With r2SCAN+U, we obtain for FeSe4O10 (No. 30) a mean Bader basin volume (Fe) of 7.6 Å³, a mean Bader basin volume (Se) of 13.6 Å³ and a mean Bader basin volume (O) of 14.9 Å³.

With r2SCAN+rVV10, we obtain for Ba7As4O (No. 12) a bulk over shear modulus of 2.10, a longitudinal sound speed of 3.15 km/s, a transverse sound speed of 1.70 km/s, a mean sound speed of 1.90 km/s, a Debye temperature of 171 K and a minimum lattice thermal conductivity of 0.33 W/(m K).

With r2SCAN+rVV10 shifted to the HSE06 gap, we obtain for Rb2NaInI4 (No. 10) a refractive index at 589 nm (nearly perpendicular to the bc plane) of 1.99, a refractive index at 589 nm (along b) of 2.01 and a refractive index at 589 nm (at 9° from c) of 2.03.

Calculations on Ag2AuAl (No. 129) with r²SCAN yield a unscreened plasma energy of free electrons of 7.33 eV, a least unscreened plasma energy over polarisations of 6.87 eV, a plasmonic quality −ε1/ε2 at 633 nm of 0.88, a sunlight absorbed by an opaque piece of 23 %, a daylight through a 10 nm film of 23 % and a width of hyperbolic range of 0.00 eV.

With r²SCAN, we obtain for Ba2MgAu3Zn4 (No. 115) a bulk modulus of 56 GPa.

Calculations on MoIr2Al8 (No. 71) with r²SCAN yield an absorption of a small sphere in water (400 to 700 nm) of 8.3 μm²/μm³ and an absorption of a small sphere in water (700 to 1350 nm) of 4.4 μm²/μm³.

With r²SCAN, we obtain for Mg2NiRuAs2 (No. 72) an electrons per atom (filled shells, Ni 3d) of 8.9, a band centre from the Fermi level (filled shells, Ni 3d) of -2.14 eV, an electrons per atom (filled shells, Ru 4d) of 7.6, a band centre from the Fermi level (filled shells, Ru 4d) of -2.72 eV, an electrons per atom (filled shells, As 4s) of 1.7 and a band centre from the Fermi level (filled shells, As 4s) of -12.20 eV.

With r2SCAN+rVV10, we obtain for Cs4IrH6 (No. 167) a states at the Fermi level of 0.20 per eV per atom.

Calculations on LaYCuGa (F-43m) with r²SCAN yield a reflectance (450 nm) of 52 %, a reflectance (550 nm) of 50 %, a reflectance (633 nm) of 52 % and a reflectance (650 nm) of 54 %.

With r²SCAN, we obtain for Ta3Al (No. 223) a mean Bader basin volume (Ta) of 18.6 Å³ and a mean Bader basin volume (Al) of 13.6 Å³.

With r²SCAN, we obtain for PaCu5 (F-43m) a mean electron mass of 2.20 m_e.

With r²SCAN, we obtain for Co2NiAl3 (No. 123) an interband ε2 (3 eV) of 9.0 and an interband ε2 (5 eV) of 10.